Computed values

NdLaLiSbO$_{6}$ (#2)
functional: HSE06
remark: 4f levels left out
calculated least direct gap: 6.25 eV
calculated band gap with spin-orbit coupling: 5.98 eV

1T-VSe2 (P-3m1)
functional: HSE06
calculated band gap: 0.00 eV

AcBaSiO$_{3}$N (#14), (010) slab
functional: r²SCAN
surface energy: 1.08 J/m2

rhombohedral perovskite TiHgO$_{3}$ (#167)
functional: r²SCAN
density: 8.62 g/cm³
energy above competing phases: 73 meV/atom
cohesive energy: 4.82 eV/atom

Mo$_{4}$Sn$_{3}$PbO$_{16}$ (#6)
functional: r²SCAN
volume: 17.6 Å³/atom

Th$_{4}$Ba$_{2}$LiKN$_{3}$F$_{13}$ (#65)
functional: r2SCAN+rVV10
volume: 15.0 Å³/atom

Sc$_{5}$BiTe$_{4}$ (#71)
functional: r2SCAN+rVV10
formation energy: -1.21 eV/atom

V$_{2}$MnO$_{4}$ (#227)
functional: r²SCAN
shear modulus: 47 GPa
Young's modulus: 129 GPa

BaMnO2 (P3121), (01-12) surface, slab: large
functional: the study of adsorption in HSE06+D4 (starting from r2SCAN's structures)
adsorption energy of CO by HSE06+D4: -0.33 eV

Sn$_{2}$InCuPt$_{3}$Hf$_{3}$ (#44), (031) slab
functional: r²SCAN
surface energy: 1.63 J/m2

AgCu$_{5}$Ba$_{4}$ (#38)
functional: PBEsol
formation energy: 0.00 eV/atom

Nb$_{3}$In$_{2}$HS$_{6}$ (#165)
functional: r2SCAN+rVV10
volume: 20.3 Å³/atom